Simulation summary

| Formula | Space group | Theory | Directionally averaged hole effective mass (harmonic mean) [m_0] | max. Γ phonon freq. (computed cell) [cm^-1] | Formation energy referenced to the Cmcm phases of TlPbI$_3$ and TlSrI$_3$ [meV atom⁻¹] |
|---|---|---|---|---|---|
| Tl$_2$SrPbI$_6$ | C2/m, #12 | PBEsol | 1.286 | 131.7 | 1.292 |